According to rev-vdW-DF2, Al(CH3)3 adsorbed on Al-terminated D023-ZrAl3(110) (remark: this method missed its lab check; some starts fell apart, so it may be short-lived) has an E_ad (negative = bound) of -1.23 eV and a formation energy E_f with respect to solid aluminum and gaseous CH4 and H2 of 0.78 eV.
At the r²SCAN level, an O atom (bonded to 3 In and 1 Zn at 1.95 to 2.21 Å) in amorphous mixed oxide of indium, gallium and zinc in the atomic proportions 2:3:1 (defect-free, quenched sample 4) (remark: such values missed their lab check; a learned potential made the glass) shows a NQCC C_Q for ¹⁷O of -1.27 MHz and an EFG asymmetry parameter η of 0.75.
At the HSE06 level, a complex of a magnesium atom occupying a gallium lattice site and a magnesium atom occupying a gallium lattice site in β-gallium sesquioxide (charge 0, spin 1, on the Ga site with 4 O at a mean 1.84 Å and the Ga site with 6 O at a mean 2.00 Å, about C1 symmetry, nucleus: Ga with 4 O at 1.81 to 1.90 Å, 4.82 Å from the atom with the most spin) (remark: the isotropic part lacks core polarization) shows an A_iso(⁶⁹Ga) of -32.7 MHz and a dipolar hyperfine coupling T(⁶⁹Ga) (A∥ = A_iso + 2T) of 0.43 MHz.
At the HSE06 level, Ca,W-codoped polar orthorhombic Hf0.5Zr0.5O2 (Pca2₁) with 3.12% Ca and 3.12% W on the cation sites (stress-free, one quasi-random Hf15Zr15CaWO64 cell) (remark: not checked against measurements) shows a lattice constant a of 5.266 Å, a lattice constant b of 5.050 Å and a c-axis lattice parameter of 5.080 Å.
At the r²SCAN level, an O atom (bonded to 2 In and 2 Zn; 3.75 Å from the defect) at an O vacancy holding two H (charge +2; as one H on metal and a hydroxyl; the missing O was bonded to 4 In; nearest metals In at 1.9 Å, In at 2.0 Å, In at 2.4 Å, In at 2.6 Å and In at 3.3 Å) in a-InZnO (In:Zn = 2:1) (remark: such values missed their lab check; a learned potential made the glass; includes a lasting rearrangement of the glass; the sign means little, as η is near 1) shows a NQCC C_Q for ¹⁷O of -4.12 MHz and an EFG asymmetry parameter η of 0.97.
At the ωB97M-V/SMD//B3LYP-D4 level, the first transition state in the aqueous cleavage of the Zn-O bond of Zn(OH)(H2O)2-OZn(OH)(H2O)2 (a cluster model of an oxide of In, Ga, Zn or Sn, such as IGZO or ITO) by oxalic acid (3 further explicit waters, etchant at 1 mol/L, a path on which the metal first binds the new group; at this point: Zn-O forms) shows a Wiberg bond index of the forming Zn–O bond of 0.03.
At the RPBE level, a complex of a carbon atom occupying a boron lattice site and a vacant nitrogen site in h-boron nitride (at the measured lattice, charge +1, Cs symmetry, atom: the defect's C, with 2 N as neighbours) shows an Einstein frequency along the stiffest axis (all other atoms fixed) of 1179 cm^-1.
According to HSE06-D3(BJ)//r2SCAN+rVV10, the etch step (*Ge)2(*GeCl)SiCl + Cl2(g) → (*Ge)(*GeCl)SiCl2 + *GeCl (Cl2 breaking the Si-Ge back bond) on Cl-terminated Si0.5Ge0.5(100)-(2×1) with one Cl per dimer atom (at the Si that starts bonded to Cl at 2.04, Ge at 2.38, Ge at 2.39 and Ge at 2.46 Å, whose 2.39 Å bond breaks, 1.22 nm² cell) (remark: its k-points omit Γ, so the gap may be too wide; one random arrangement of the alloy) has a theoretical E_gap (thin slab, incl. surface states, before reaction) of 1.89 eV, a slab HOMO energy vs. vacuum before the reaction step of -6.60 eV, a vacuum-aligned LUMO level of the starting slab of -4.70 eV, a theoretical electronic band gap of the thin slab model at the end of the step, including surface states, with any evolved gas removed of 1.97 eV, an E_HOMO − E_vac of the slab (after the step, any gaseous product desorbed) of -6.62 eV and an E_LUMO − E_vac of the slab (after the step, any gaseous product desorbed) of -4.65 eV.
According to optB88-vdW//rev-vdW-DF2, the breakup of surface-bound (CH3)2NNH2 into adsorbed N(CH3)2 and NH2 fragments on the (0001) face of ruthenium already carrying 2.0 CH2CHCHCH2 per square nanometer (1.02 nm² cell) (remark: the same calculation in rev-vdW-DF2 missed its lab check on clean surfaces' barriers) has a reaction barrier measured from the adsorbed reactant of 0.23 eV and an E_TS(covered) − E_TS(clean), both relative to the gas phase of 0.43 eV.
At the HSE06 at r2SCAN's lattice level, a fluorine atom occupying an oxygen lattice site in α-aluminum(III) oxide (charge -1, C1 symmetry, atom: the defect's F, with 2 Al as neighbours) shows an Einstein frequency along the stiffest axis (all other atoms fixed) of 542 cm^-1.
At the HSE06 level, F-decorated O vacancy near the interface of amorphous La2O3 on amorphous SiO2 (0.3 Å into the amorphous SiO2 from interface 1) (remark: one site in one model; this method missed its lab check) shows an isotropic Si-29 hyperfine coupling constant of the atom with the largest spin density, charge state 0 of -1159.9 MHz.
According to ωB97M-V//r2SCAN+rVV10, EtOH adsorbed on bare rutile GeO2(110) (coverage 0.93 per nm², intact) (remark: depends on the slab's thickness) has an energy of adsorption, negative when adsorption is favorable of -1.89 eV.